Simulation summary

Calculations on tetragonal Hf$_3$Rh$_2$Cu (P4/mmm) with HSE yield a mean atomic volume of 17.2 Å³ per atom.